near-interface V_O–H defect in the a-Al2O3/β-Ga2O3(-201) stack, z = 1.4 Å into amorphous Al2O3, with z = 0 at interface 1 by hybrid DFT (HSE06) (remark: one site in one model; shallow levels aren't counted; the passivant doesn't stay bonded at the defect; its depth differs with its charge) => equilibrium charge state for EF at EV of β-Ga2O3 3 e, stable defect charge with Fermi energy at the conduction band bottom of β-Ga2O3 1 e